{"formula": "reaction Cu(acac)2* → Cu(CH3C(O)CHC(CH2)O)(acac)* + H* on Al/Cu-terminated θ-CuAl2(101)", "case": "acac: acetylacetonate", "xc": "harmonic transition-state theory on optB88-vdW//rev-vdW-DF2", "remark": "the same calculation in rev-vdW-DF2 missed its lab check on barriers; it probably has a faster way to split", "log10 k_fwd (s⁻¹) at 200 °C": 4.8, "log10 k_fwd (s⁻¹) at 300 °C": 6.0, "log10 k_fwd (s⁻¹) at 400 °C": 6.9, "log10(k_rev/s⁻¹) at 300 °C, per site at unit coverages": 8.9, "base-10 logarithm of the reactive sticking coefficient at 300 °C": 0.0}
{"formula": "elementary step Ru(acac)2(CO)₂(ads) → Ru(acac)(CO)₂(ads) + acac(ads) on NH-precovered Ru(10-15) (5.9 NH/nm²)", "case": "1.69 nm² cell, acac: acetylacetonate", "xc": "harmonic transition-state theory on optB88-vdW//rev-vdW-DF2", "remark": "the same calculation in rev-vdW-DF2 missed its lab check on clean surfaces' barriers; the layer rearranges into a higher form than its reference, and a lower one may exist; the search may have missed a lower arrangement of the layer; DFT didn't follow the whole path; may be too fast, as any rise to the separated fragments isn't counted", "log10 k_fwd (s⁻¹) at 200 °C": -1.1, "log10 k_fwd (s⁻¹) at 300 °C": 1.8, "log10 k_fwd (s⁻¹) at 400 °C": 3.8, "log10 of the reactive sticking coefficient at 300 °C, neglecting site blocking by the layer": 0.0}
{"formula": "reaction ScCp2Cl* → Sc(cyclo[CCHCHCHCH])CpCl* + H* on Al/Sc-terminated Al3Sc(111) precovered with 5.4 C2H5 per nm²", "case": "surface cell area 2.03 nm²", "xc": "harmonic transition-state theory on RPBE//rev-vdW-DF2", "remark": "the barrier may be too high, as the path starts above the reactants' lowest state; may be too fast, as any rise to the separated fragments isn't counted; the reactant is unbound in this method, so this means little", "log10 k_fwd (s⁻¹) at 200 °C": -21.6, "log10 k_fwd (s⁻¹) at 300 °C": -15.6, "log10 k_fwd (s⁻¹) at 400 °C": -11.4}
{"formula": "dissociation of adsorbed RuCl₂(CO)₃ into adsorbed RuCl₂(CO)₂ and CO on Al-terminated RuAl(100) with 3.7 preadsorbed Cl atoms per nm²", "case": "surface cell area 1.07 nm²", "xc": "harmonic transition-state theory on optB88-vdW//rev-vdW-DF2", "remark": "the same calculation in rev-vdW-DF2 missed its lab check on clean surfaces' barriers; the search may have missed a lower arrangement of the layer; may be too fast, as any rise to the separated fragments isn't counted", "log10 k_fwd (s⁻¹) at 200 °C": -0.1, "log10 k_fwd (s⁻¹) at 300 °C": 1.9, "log10 k_fwd (s⁻¹) at 400 °C": 3.4, "log10 of the reactive sticking coefficient at 300 °C, neglecting site blocking by the layer": 0.0}
{"formula": "the reaction NiCp(NO)* → Ni(NO)* + (Cp)* on Ni(111)", "xc": "harmonic transition-state theory on optB88-vdW//rev-vdW-DF2", "remark": "the same calculation in rev-vdW-DF2 missed its lab check on barriers; only an estimate, as no saddle converged", "log10 k_fwd (s⁻¹) at 200 °C": 5.3, "log10 k_fwd (s⁻¹) at 300 °C": 6.5, "log10 k_fwd (s⁻¹) at 400 °C": 7.3, "base-10 logarithm of the reactive sticking coefficient at 300 °C": 0.0}
{"formula": "AlBrCl–Cl bond-breaking step AlBrCl₂* → AlBrCl* + Cl* on Al-terminated D023-ZrAl₃(110)", "xc": "harmonic transition-state theory on rev-vdW-DF2", "remark": "this method missed its lab check on barriers", "log10 k_fwd (s⁻¹) at 200 °C": 11.7, "log10 k_fwd (s⁻¹) at 300 °C": 11.9, "log10 k_fwd (s⁻¹) at 400 °C": 12.1, "log10(k_rev/s⁻¹) at 300 °C, per site at unit coverages": 11.0, "base-10 logarithm of the reactive sticking coefficient at 300 °C": 0.0}
{"formula": "RhCl(CO)* fragmentation step giving RhCl* + CO* on an Rh(100) slab", "xc": "harmonic transition-state theory on r²SCAN+rVV10//rev-vdW-DF2", "remark": "the same calculation in rev-vdW-DF2 missed its lab check on barriers", "log10 k_fwd (s⁻¹) at 200 °C": 9.1, "log10 k_fwd (s⁻¹) at 300 °C": 9.8, "log10 k_fwd (s⁻¹) at 400 °C": 10.3, "log10(k_rev/s⁻¹) at 300 °C, per site at unit coverages": 11.0}
{"formula": "the reaction SiH(CH3)3* → Si(CH3)3* + H* on Mo(110) precovered with 7.1 CH3 per nm²", "case": "1.12 nm² cell", "xc": "harmonic transition-state theory on rev-vdW-DF2", "remark": "this method missed its lab check on clean surfaces' barriers; may be too fast, as any rise to the separated fragments isn't counted", "log10 k_fwd (s⁻¹) at 200 °C": 6.0, "log10 k_fwd (s⁻¹) at 300 °C": 6.9, "log10 k_fwd (s⁻¹) at 400 °C": 7.5}
{"formula": "decomposition of CH₃CH(CH)O* into CH₃CHCH* and O* over Si/Ti-terminated TiSi₂(131) in the C54 phase (lattice constants ordered a < b < c)", "xc": "harmonic transition-state theory on r²SCAN+rVV10//rev-vdW-DF2", "remark": "the same calculation in rev-vdW-DF2 missed its lab check on barriers", "log10 k_fwd (s⁻¹) at 200 °C": 5.2, "log10 k_fwd (s⁻¹) at 300 °C": 6.6, "log10 k_fwd (s⁻¹) at 400 °C": 7.6, "log10(k_rev/s⁻¹) at 300 °C, per site at unit coverages": -6.8}
{"formula": "reaction Al(C2H5)(Cp)* → Al(Cp)* + C2H5* on Al/Rh-terminated RhAl(110)", "xc": "harmonic transition-state theory on r²SCAN+rVV10//rev-vdW-DF2", "remark": "the same calculation in rev-vdW-DF2 missed its lab check on barriers; an adsorbate's ring lies on the surface, and has nearly left its metal", "log10 k_fwd (s⁻¹) at 200 °C": 0.6, "log10 k_fwd (s⁻¹) at 300 °C": 2.9, "log10 k_fwd (s⁻¹) at 400 °C": 4.6}
{"formula": "adsorbed Ir(acac)(CO)₂ → adsorbed Ir(CO)₂ + adsorbed acac on Ir(111) pre-covered by NH at 3.7 nm⁻²", "case": "1.61 nm² cell, acac: acetylacetonate", "xc": "harmonic transition-state theory on rev-vdW-DF2", "remark": "this method missed its lab check on clean surfaces' barriers; the layer has a lower arrangement that the search missed; the barrier may be far too high, as the path may not begin at the reactant's lowest pose; the layer rearranges into a higher form than its reference, and a lower one may exist; the search may have missed a lower arrangement of the layer; DFT didn't follow the whole path; may be too fast, as any rise to the separated fragments isn't counted", "log10 k_fwd (s⁻¹) at 200 °C": -2.5, "log10 k_fwd (s⁻¹) at 300 °C": 0.2, "log10 k_fwd (s⁻¹) at 400 °C": 2.1, "log10 of the reactive sticking coefficient at 300 °C, neglecting site blocking by the layer": 0.0}
{"formula": "reaction SiCl* + H* → HCl* + Si* on Si/Ti-terminated Ti5Si3(0001)", "xc": "harmonic transition-state theory on r²SCAN+rVV10//rev-vdW-DF2", "remark": "the same calculation in rev-vdW-DF2 missed its lab check on barriers; run without spin, with rev-vdW-DF2's change with spin added; the program warned about an electronic state; only an estimate, as no saddle converged", "log10 of the forward reaction rate per site in s⁻¹ at unit coverages and 200 °C": -11.9, "log10 of the forward reaction rate per site in s⁻¹ at unit coverages and 300 °C": -7.6, "log10 of the forward reaction rate per site in s⁻¹ at unit coverages and 400 °C": -4.5, "log10(k_rev/s⁻¹) at 300 °C, per site at unit coverages": 11.7}
{"formula": "bond-breaking step SiF₃N(CH₃)₂* → N(CH₃)₂* + SiF₃* on the Mo/Si-terminated (110) slab of tetragonal MoSi₂", "xc": "harmonic transition-state theory on RPBE//rev-vdW-DF2", "remark": "DFT didn't follow the whole path; the reactant is unbound in this method, so this means little", "log10 k_fwd (s⁻¹) at 200 °C": 5.8, "log10 k_fwd (s⁻¹) at 300 °C": 6.9, "log10 k_fwd (s⁻¹) at 400 °C": 7.6}
{"formula": "splitting of chemisorbed CH₂C(CH₂)NH into adsorbed CH₂C(CH₂)N and a hydrogen adatom on Al-terminated NiAl(100)", "xc": "harmonic transition-state theory on rev-vdW-DF2", "remark": "this method missed its lab check on barriers", "log10 k_fwd (s⁻¹) at 200 °C": 1.8, "log10 k_fwd (s⁻¹) at 300 °C": 3.8, "log10 k_fwd (s⁻¹) at 400 °C": 5.2, "log10(k_rev/s⁻¹) at 300 °C, per site at unit coverages": -3.1}
{"formula": "reaction Ni(tmeda)Cl2* + H* → Ni(tmeda)Cl* + HCl* on Ni/Si-terminated NiSi(111) precovered with 2.6 H per nm²", "case": "1.54 nm² cell, tmeda: tetramethylethylenediamine", "xc": "harmonic transition-state theory on RPBE//rev-vdW-DF2", "remark": "an adsorbed state may be short-lived; the layer rearranges into a higher form than its reference, and a lower one may exist; may be too fast, as any rise to the separated fragments isn't counted", "log10 of the forward reaction rate per site in s⁻¹ at unit coverages and 200 °C": 2.8, "log10 of the forward reaction rate per site in s⁻¹ at unit coverages and 300 °C": 4.6, "log10 of the forward reaction rate per site in s⁻¹ at unit coverages and 400 °C": 5.9}
{"formula": "the reaction AlClI3* → AlClI2* + I* on Al/Cu-terminated η2-CuAl(001) (axes b < c < a)", "xc": "harmonic transition-state theory on optB88-vdW//rev-vdW-DF2", "remark": "the same calculation in rev-vdW-DF2 missed its lab check on barriers", "log10 k_fwd (s⁻¹) at 200 °C": 12.1, "log10 k_fwd (s⁻¹) at 300 °C": 12.1, "log10 k_fwd (s⁻¹) at 400 °C": 12.1, "log10(k_rev/s⁻¹) at 300 °C, per site at unit coverages": 10.2}
{"formula": "reaction HfCp2Cl* → HfCp2* + Cl* on Hf/N-terminated HfN(100)", "xc": "harmonic transition-state theory on rev-vdW-DF2", "remark": "this method missed its lab check on barriers", "log10 k_fwd (s⁻¹) at 200 °C": 6.6, "log10 k_fwd (s⁻¹) at 300 °C": 7.6, "log10 k_fwd (s⁻¹) at 400 °C": 8.4, "log10(k_rev/s⁻¹) at 300 °C, per site at unit coverages": 8.9}
{"formula": "SiH₃–H bond-breaking step SiH₄* → SiH₃* + H* on Si-terminated NiSi₂(111) with 5.2 CH₂CHCH₂ nm⁻² preadsorbed", "case": "surface cell area 1.15 nm²", "xc": "harmonic transition-state theory on RPBE//rev-vdW-DF2", "remark": "the surface itself rearranges; the layer has a lower arrangement that the search missed; the search may have missed a lower arrangement of the layer; the reactant is unbound in this method, so this means little", "log10 k_fwd (s⁻¹) at 200 °C": -9.6, "log10 k_fwd (s⁻¹) at 300 °C": -6.2, "log10 k_fwd (s⁻¹) at 400 °C": -3.7}
{"formula": "SiHCl₃* → SiCl₃* + H* on F-precovered, Si-terminated Mo₃Si(110) (14.8 F/nm²)", "case": "surface cell area 1.35 nm²", "xc": "harmonic transition-state theory on RPBE//rev-vdW-DF2", "remark": "the surface itself rearranges; the layer rearranges into a lower form than its reference; the layer has a lower arrangement that the search missed; counts from the reactant's rearranged layer; the top may be too high, as its layer is in a higher form than the reactant's; may include a further rebuilding of the surface; the barrier may be too low, as DFT didn't follow the whole path; the reactant is unbound in this method, so this means little", "log10 k_fwd (s⁻¹) at 200 °C": -15.8, "log10 k_fwd (s⁻¹) at 300 °C": -11.0, "log10 k_fwd (s⁻¹) at 400 °C": -7.6}
{"formula": "Ti(CH₃)Cl₂* → TiCl₂* + CH₃* on N/Ti-terminated TiN(100)", "xc": "harmonic transition-state theory on r²SCAN+rVV10//rev-vdW-DF2", "remark": "the same calculation in rev-vdW-DF2 missed its lab check on barriers", "log10 k_fwd (s⁻¹) at 200 °C": -0.2, "log10 k_fwd (s⁻¹) at 300 °C": 2.0, "log10 k_fwd (s⁻¹) at 400 °C": 3.6, "log10(k_rev/s⁻¹) at 300 °C, per site at unit coverages": 6.3}
{"formula": "the reaction SiH4* → SiH3* + H* on Si-terminated NbSi2(10-12) precovered with 6.5 Br per nm²", "case": "1.53 nm² cell", "xc": "harmonic transition-state theory on rev-vdW-DF2", "remark": "this method missed its lab check on clean surfaces' barriers; the surface itself rearranges", "log10 k_fwd (s⁻¹) at 200 °C": 4.4, "log10 k_fwd (s⁻¹) at 300 °C": 5.4, "log10 k_fwd (s⁻¹) at 400 °C": 6.1, "log10(k_rev/s⁻¹) at 300 °C, per site at unit coverages": 5.7, "log10 of the reactive sticking coefficient at 300 °C, neglecting site blocking by the layer": -6.8}
{"formula": "reaction CoCp(CO)* → Co(Cp)* + CO* on Co(0001)", "xc": "harmonic transition-state theory on optB88-vdW//rev-vdW-DF2", "remark": "the same calculation in rev-vdW-DF2 missed its lab check on barriers", "log10 k_fwd (s⁻¹) at 200 °C": 9.8, "log10 k_fwd (s⁻¹) at 300 °C": 10.4, "log10 k_fwd (s⁻¹) at 400 °C": 10.8, "log10(k_rev/s⁻¹) at 300 °C, per site at unit coverages": 10.5}
{"formula": "the reaction Sc(MeCp)2* → Sc(MeCp)* + (MeCp)* on Sc/Si-terminated ScSi(010) (axes c < a < b)", "xc": "harmonic transition-state theory on rev-vdW-DF2", "remark": "this method missed its lab check on barriers; a much lower path may exist; DFT didn't follow the whole path", "log10 k_fwd (s⁻¹) at 200 °C": -2.6, "log10 k_fwd (s⁻¹) at 300 °C": 0.2, "log10 k_fwd (s⁻¹) at 400 °C": 2.1, "log10(k_rev/s⁻¹) at 300 °C, per site at unit coverages": 6.9}
{"formula": "Pt(111) surface reaction Pt(cod)* → Pt(cyclo[CH₂CH₂CHCHCH₂CHCHCH])* + H*", "case": "cod: 1,5-cyclooctadiene", "xc": "harmonic transition-state theory on rev-vdW-DF2", "remark": "this method missed its lab check on barriers", "log10 k_fwd (s⁻¹) at 200 °C": 2.6, "log10 k_fwd (s⁻¹) at 300 °C": 4.4, "log10 k_fwd (s⁻¹) at 400 °C": 5.7, "log10(k_rev/s⁻¹) at 300 °C, per site at unit coverages": 6.2}